{"compound": "Ta2Mo5", "space_group": "No. 166", "system": "(10-11) surface plane, 7.6 Å film", "method": "EAM (force field)", "surface energy [J/m²]": 2.78}
{"compound": "Al6AsSb5", "space_group": "No. 8", "system": "neutral As antisite on the Al site (As_Al) (site 5 of 6), 48-atom cell", "method": "MN15", "calculated widest gap near the Fermi level [eV]": 2.420, "calculated gap between filled and empty levels [eV]": 2.420}
{"compound": "Ti3MnRh2", "space_group": "No. 123", "system": "neutral Ti vacancy (V_Ti) (8-fold site), 24-atom cell", "method": "PBEsol", "density of states within about 0.4 eV of the Fermi level [states/eV per atom]": 0.518}
{"compound": "Nb2IrSi2", "space_group": "No. 12", "system": "substitutional Al impurity at the Si site (Al_Si) (next to 1 Ir, 7 Nb and 1 Si), 1 in 12", "method": "PET-OMAD-S (machine-learned potential)", "substitution energy [eV]": 0.86}
{"compound": "Be17Ta2", "space_group": "R-3m", "system": "neutral Be-on-Ta antisite, 38-atom cell", "method": "rev-vdW-DF2", "density of states within about 0.4 eV of the Fermi level [states/eV per atom]": 0.157}
{"compound": "L12 TiPd3", "method": "r2SCAN", "density of states within about 0.2 eV of the Fermi level [states/eV per atom]": 0.501, "mean Fermi velocity [10⁵ m/s]": 2.273}
{"compound": "Pt", "space_group": "I4/mmm", "method": "HSE06", "density of states within about 0.4 eV of the Fermi level [states/eV per atom]": 0.880}
{"compound": "monoclinic LaTaO4", "space_group": "P21/c", "system": "Ce substituting for La, 1 in 4", "method": "PBEsol", "lattice constant a [Å]": 7.623, "lattice constant b [Å]": 5.502, "lattice constant c [Å]": 7.771, "mean distance from the doped site to its 8 nearest neighbours [Å]": 2.488, "change in volume per atom [%]": -0.622}